Computed values

Within DFT-HSE06, Ti2MnAg2S6 (space group P-31m, no. 162) is found to have a calculated band-gap energy of 0.97 eV.
Within r2SCAN+rVV10, U2SrCs2S7 (space group I4/mmm, no. 139) is found to have a calculated band-gap energy of 1.17 eV.
Within r2SCAN+rVV10, ZrP2S6 (space group Fdd2) is found to have a calculated band-gap energy of 2.35 eV.
Within DFT-HSE06, C4H9N9O5 (space group P-1, no. 2) is found to have a calculated band-gap energy of 2.66 eV.
UCeK2N4 (space group P2/m, no. 10) was studied in DFT-HSE06, where its calculated band-gap energy equals 2.65 eV.
Within DFT-HSE06, PtPd2 (space group I4/mmm, no. 139) is found to have a calculated band-gap energy of 0.00 eV.
Within DFT-HSE06, UAuI6 (space group C2/m, no. 12) is found to have a calculated band-gap energy of 0.47 eV.
beta-Co2As2O7 was studied in GW (G0W0 from r2SCAN), where its calculated band-gap energy equals 3.41 eV.